Calculated properties

At the r²SCAN+D3(BJ) level, SbAs3Se8 in Cm shows an avg. distance from As to its 5 NNs of 2.670 Å and an avg. distance from Sb to its 5 NNs of 2.794 Å.
According to DFT-r2SCAN, orthorhombic ordered FeCoPd₂As₀.₅P₁.₅ in Fmm2, orthorhombic has an avg. distance from As to its 5 NNs of 2.303 Å.